Mg3ZnW4N8 [C2/m]; DFT-r2SCAN; crystallographic density Dx 10.49 g cm⁻³; average nearest-neighbor distance 2.133 Å; lattice parameter a 21.84 Å; b-axis lattice constant 2.913 Å; c-axis length 5.042 Å; interaxial angle β in the conventional cell 103.3 deg
WPtCu [P4/nmm], neutral H interstitial, 54-atom cell; DFT-PBEsol; mean density of states in a window of roughly ±0.4 eV centred on EF 0.374 states/eV per atom
VSe2, I substituting for Se in a sheet, 12.5% I; DFT-r2SCAN (remark: doubtful); electron affinity χ 4.7 eV
Y2Sc4Sn3O2(101) surface [I4/mmm], film 12.8 angstroms in thickness; DFT-r2SCAN; surface energy σ 1.2 J m-2
Hf3Zr3P2As2 [Cm]; HISS; mean density of states in a window of roughly ±0.4 eV centred on EF 0.331 states/eV per atom; ΔE_mix vs. Cmcm Hf3PAs and Cmcm Zr3PAs -1.080 meV per atom
Sn3Sb2As(001) surface [I4/mmm], film 17.9 angstroms in thickness; DFT-PBEsol; E_vac − EF 4.3 eV
BaCuBiSe3(010) surface [P2_1/m], film 6.2 angstroms in thickness; AM05; VBM depth below vacuum 4.1 eV
Ga2NP [Pmc21], (110) surface, 9.1 Å film; DFT-HSE06; theoretical smallest direct gap 2.342 eV
CoAl2Si2 [C2/m]; DFT-PBEsol; bulk modulus B 132 GPa
Mg8AuAl2 [Immm], neutral Au vacancy, 44-atom supercell; HISS; mean density of states in a window of roughly ±0.4 eV centred on EF 0.299 states/eV per atom
ZnAs2(100) surface [P4_32_12], film 8.0 angstroms in thickness; DFT-PBEsol; VBM depth below vacuum 4.6 eV
KNaCu2S2 [Imm2]; SCAN+rVV10 (remark: doubtful: it includes the strain energy of another functional's geometry); enthalpy of formation -0.8 eV atom⁻¹
MnFe3Pt4Ni8 [Pmm2], Pt-site Au (site 2 of 4), with 25% gold; DFT-HSE06; mean density of states in a window of roughly ±0.4 eV centred on EF 0.226 states/eV per atom; DOS spin polarization near EF -18.87 %; net spin magnetic moment per cell 22.27 Bohr magnetons; largest atomic spin magnetic moment 4.009 Bohr magnetons
YbHg [Pm-3m], Yb-site Ti, substitution level 1/16; DFT-PBEsol (remark: doubtful: the average over energy may be far from the value at the Fermi level itself, and can even change the other way); mean density of states in a window of roughly ±0.4 eV centred on EF 5.100 states/eV per atom
Na2NiO2 [Immm], with -0.5% equibiaxial strain parallel to (100) in the ordered crystal's frame; DFT-r2SCAN; theoretical largest energy gap near the Fermi level 0.932 eV; theoretical highest occupied to lowest unoccupied eigenvalue gap 0.932 eV
BeHg3S4 [Amm2]; DFT (LDA); V/N 22 Å³ per atom